DFT results

We ran DFT-HSE06 on a S-on-O substitution in PZT 50/50 (Pb₂ZrTiO₆) (space group R3m, rhombohedral) (9b site, 1 Ti and 1 Zr neighbors at an average distance of 2.05 Å) and found that its r_min(S–O), charge state q = +6 is 1.51 Å, its magnitude of the S displacement from its lattice site for defect charge +6 is 2.09 Å, its r_min(S–Ti), charge state q = 0 is 2.31 Å and its magnitude of the S displacement from its lattice site for defect charge 0 is 0.19 Å.
When S on O's site in cubic Y2O3 (space group Ia-3) is calculated with DFT-HSE06 (remark: this charge state isn't settled), the r_min(S–O), charge state q = +6 is 1.52 Å, the magnitude of the S displacement from its lattice site for defect charge +6 is 2.39 Å, the r_min(S–O), charge state q = +4 is 1.61 Å, the magnitude of the S displacement from its lattice site for defect charge +4 is 2.20 Å, the r_min(S–O), charge state q = +2 is 1.70 Å and the magnitude of the S displacement from its lattice site for defect charge +2 is 1.26 Å.